| Formula | System | Method | Remark | Result |
|---|---|---|---|---|
| gas-phase dissociative ionization e⁻ + LaCl2(OEt) → LaCl(OEt)⁺ + Cl + 2 e⁻ | - | B2GP-PLYP-D3(BJ)//ωB97X-D3(BJ) | not checked against measurements | thermochemical threshold energy at 0 K 10.53 eV |
| pristine AlN(11-20) | reaction B(C2H5)3(g) → B(C2H5)2* + C2H5* (dissociative adsorption; B(C2H5)2 goes to the N atom and C2H5 to the Al atom) at two bonded surface atoms (bare Al and bare N), 1.07 nm² cell | transition-state theory on rev-vdW-DF2//r²SCAN+rVV10 | r2SCAN+rVV10 missed its lab check on barriers | log10 of the rate constant of crossing the barrier in s⁻¹ (from the adsorbed state, 1100 °C) 11.4; log10 of the rate constant of crossing the barrier in s⁻¹ (from the adsorbed state, 1350 °C) 11.7; log10 of the rate constant of crossing the barrier in s⁻¹ (from the adsorbed state, 1600 °C) 11.9 |